Calculated properties

tetragonal GeMoSi (#107) was studied in PBE, where its density equals 7.522 g/cm^3, its average nearest-neighbour interatomic distance equals 2.638 angstrom, its unit cell dimension a equals 3.277 angstrom, its lattice parameter c equals 8.085 angstrom and its average distance from the Mo site to its 10 nearest neighbors equals 2.678 angstrom. Within SevenNet-0+D3(BJ) (machine-learned potential), monoclinic HfS2Se6Zr3 (#6) ([010] axis strained by +3%, remaining dimensions unchanged) is found to have an E_strain of 6.174 meV per atom and a tension-positive uniaxial stress of 2.701 GPa. Within LDA, orthorhombic AlB2GaN4 (#38) (-2% uniaxial strain parallel to [001]) is found to have a m_e* of 0.68 m_e. triclinic Mo6PbS4Se4 (#2) (+0.5% (001) biaxial strain) was studied in GFN1-xTB (tight binding), where its atomic volume equals 21 Å³/atom. PdAu (I4/mmm) was studied in SevenNet-l3i5 (machine-learned potential), where its formation energy per atom equals -0.1 eV atom⁻¹. Within PET-OMAD-S (machine-learned potential), orthorhombic AlGa2InSb4 (#25) is found to have a lowest zone-center optical phonon frequency (negative if imaginary) of 39.80 1/cm. Within PBEsol, rhombohedral AsGa5Sb4 (#160) (+1% (10-10) biaxial strain) is found to have an atomic volume of 28 Å³/atom. hexagonal IPW (#187) was studied in PBE+D3(BJ), where its density of states within about 0.2 eV of the Fermi energy equals 0.545 states/eV per atom. Within rev-vdW-DF2, hexagonal ReS4Ta (#187) is found to have an atomic volume of 18 Å³/atom. Within HSE06@PBE, monoclinic AlGa3N4 (#6) (+1.5% [010]/[001] shear strain) is found to have a calculated bandgap of 3.7 eV. When Al0.25Ga0.75N (alloy, amorphous) is measured, the optical gap is 4.1 eV (film, from transmission cutoff near 300 nm, UV-visible transmission). Within MACE-MPA-0 (machine-learned potential), AuO2 (I41/amd) (remark: without LO-TO splitting) is found to have a top zone-centre optical mode of 451 1/cm. Within PBE+SOC, orthorhombic NiSi (#62) (constrained to the PtSi lattice) is found to have a density of states within about 0.4 eV of the Fermi energy of 0.384 states/eV per atom. LaYLu2O6 (Pm) was studied in r2SCAN, where its m_e* equals 0.65 m_e. A freestanding sheet of PtS2Se2Zr (uniaxial strain of +4.5% parallel to the shortest primitive vector) was studied in HSE06@PBE (remark: doubtful), where its EA equals 5.1 eV. hexagonal As5GdNi9 (#194) was studied in PBE+U, where its magnetic moment per atom equals 0.0 μB/atom. HfWTi2O8 (Cmmm) was studied in optB88-vdW, where its magnetic moment per atom equals 0.1 μB/atom. monoclinic CdMgO3Zn (#4) (+3% (001) biaxial strain) was studied in PBEsol (remark: doubtful: it relaxed to a cell whose proportions differ from the given one's by over 8%), where its calculated direct gap E_g,dir equals 1.051 eV. orthorhombic Co2NiPt (#65) was studied in LDA, where its density of states within about 0.2 eV of the Fermi energy equals 1.246 states/eV per atom, its avg. Fermi velocity v_F equals 2.930 10⁵ m/s, its spin polarization near E_F equals -70.38 % and its maximum site-projected spin moment equals 1.673 Bohr magnetons. A freestanding sheet of Br6GaSb (in-plane ε_xx = ε_yy = +1.5%) was studied in HSE06@PBE, where its calculated direct gap E_g,dir equals 3.079 eV. Within PBEsol, monoclinic Cd2Hg6S7Se (#8) is found to have an average distance from the Hg site to its 4 nearest neighbors of 2.566 angstrom. Within MACE-MPA-0 (machine-learned potential), Fe6Zn2BN (P4/mmm) is found to have a modulus of rigidity (Hill average) of 81.70 GPa, an E_Hill of 215.0 GPa, an elastic stiffness constant C11 of 336.2 GPa, an elastic stiffness constant C12 of 118.7 GPa, an elastic stiffness constant C13 of 129.5 GPa and an elastic stiffness constant C33 of 320.6 GPa. Within SevenNet-l3i5 (machine-learned potential), Cs4RuPtF12 (P-3m1) is found to have a modulus of rigidity (Hill average) of 6.29 GPa, an E_Hill of 16.80 GPa, an elastic stiffness constant C11 of 35.71 GPa, an elastic stiffness constant C12 of 15.51 GPa, an elastic stiffness constant C13 of 10.15 GPa and an elastic stiffness constant C33 of 19.30 GPa. Within GFN1-xTB (tight binding), zinc-blende AlP (#216) (constrained to the GaP lattice) is found to have a v_L (polycrystal) of 6.963 km s⁻¹, a speed of sound (shear waves, polycrystal) of 4.086 km s⁻¹ and a Debye temperature from elastic wave velocities of 477.5 K. In experiments on unstrained AlP (F-43m), the Debye temperature is 687 K (300 K). A freestanding sheet of GeSe (in-plane ε_xx = ε_yy = +1.5%) was studied in LDA, where its lowest zone-center optical phonon frequency (negative if imaginary) equals 71.16 1/cm. tetragonal N3O4Sc3Ti2 (#119) (pressure: 8 GPa) was studied in PBEsol, where its atomic volume equals 11 Å³/atom. trigonal Mo2W (#164) (+3.6% (0001) biaxial strain) was studied in AM05, where its lowest zone-center optical phonon frequency (negative if imaginary) equals 160.5 1/cm. trigonal Fe2Ni (#164) (+1.5% biaxial (10-10) strain at constant perpendicular cell length) was studied in PBEsol, where its magnetic moment per atom equals 1.9 μB/atom. Within GLLB-SC, anti-Ruddlesden–Popper As2Ba4O (#139) (+2.4% (100) biaxial strain) is found to have a harmonic mean of the directional hole effective masses of 0.432 m_e. tetragonal Cu2Ru (#139) was studied in PBE, where its density equals 9.932 g/cm^3, its average nearest-neighbour interatomic distance equals 2.560 angstrom, its unit cell dimension a equals 2.560 angstrom, its lattice parameter c equals 11.64 angstrom and its average distance from the Ru site to its 12 nearest neighbors equals 2.642 angstrom. Within PET-OMAD-S (machine-learned potential), orthorhombic Pb8PdZn (#21) (+1.6% (010) biaxial strain) is found to have an atomic volume of 28 Å³/atom. NiMn (P4/mmm) (+1.5% uniaxial strain along [001], other dimensions held) was studied in PBEsol, where its maximum site-projected spin moment equals 2.724 Bohr magnetons, its E_strain equals 1.854 meV per atom and its tension-positive uniaxial stress equals 4.329 GPa. tetragonal Au2Lu (#139) was studied in PBE, where its density of states within about 0.2 eV of the Fermi energy equals 0.329 states/eV per atom, its Drude ħω_p (rms average over x, y and z) equals 5.136 eV, its ħω_p,ab equals 5.083 eV, its Drude plasma frequency for light polarized along c equals 5.241 eV, its direction-averaged resistivity scaling figure of merit (ρ_0λ) equals 15.31 10⁻¹⁶ Ω m² and its basal-plane resistivity scaling figure of merit (ρ_0λ) equals 16.29 10⁻¹⁶ Ω m².